DFT results

r2SCAN on r2SCAN+rVV10 geometries gives reacted ClF3 (split into Cl (on Si) and 3 × F (on Si)) on Si(110), with one H on each top Si atom (coverage 0.80 per nm²) (remark: other products may be lower) a change in vacuum level on adsorption (after minus before) of 0.57 eV. r2SCAN on r2SCAN+rVV10 geometries gives intact adsorbed HfF4 on amorphous SiO2 with 2.1 OSiMe3 and 2.1 OH per nm² (coverage 0.69 per nm²) (remark: one small patch, and a learned potential made the glass; the surface is metastable, as it has a lower form) a change in vacuum level on adsorption (after minus before) of 0.50 eV. r2SCAN on r2SCAN+rVV10 geometries predicts that intact adsorbed AsH3 on bare, unpassivated (101) surface of the anatase polymorph of TiO₂ (coverage 0.86 per nm²) has a change in vacuum level on adsorption (after minus before) of -0.51 eV. r2SCAN on r2SCAN+rVV10 geometries predicts that the adsorbed product of the step O-H* + VOCl3 → O-VOCl2* + HCl on α-Al₂O₃ (0001) (hydroxylated, bridging OH: 15.3 nm⁻²) (coverage 0.73 per nm²) (remark: the product may have lower forms) has a change in vacuum level on adsorption (after minus before) of 1.34 eV.